InGaZnO4 (amorphous), O atom (neighbours Ga at 1.84 Å (which has 3 O), In at 2.06 Å (5 O), In at 2.11 Å (6 O); 2.64 Å from the defect) at an O vacancy (charge +1; the missing O was bonded to 1 In, 2 Ga and 1 Zn; nearest metals Ga at 1.8 Å, Zn at 2.1 Å, In at 2.3 Å, Ga at 2.3 Å and Ga at 3.4 Å) | r2SCAN meta-GGA (remark: a learned potential made the glass; it may ionize in a larger cell; this form is never the stable one in HSE06) | net s spin on the atom (in its PAW sphere) 0.005 electrons | net p spin on the atom (in its PAW sphere) 0.042 electrons